formula & space group & method & bulk modulus [GPa] \\
\hline
FePt2Pd & Pmmm & rVV10 & 195 \\